With r2SCAN+U, we obtain for AlWO4 in P-421m an energy of formation of -2.62 eV per atom.